Computed values

formula, system, theory, remark, "ΔΔE_TS (covered − clean, each vs. gas phase) [eV]"
reaction Ru(C6H6)(chd)* → Ru(cyclo[CH2CHCHCHCHCH])(C6H6)* + H* on Ru(10-15) precovered with 5.9 NH per nm², "1.69 nm² cell, chd: 1,3-cyclohexadiene", RPBE//rev-vdW-DF2, "the barrier may be far too high, as the path may not begin at the reactant's lowest pose; the layer rearranges into a higher form than its reference, and a lower one may exist; the search may have missed a lower arrangement of the layer; DFT didn't follow the whole path; the clean surface's value is doubtful", 2.38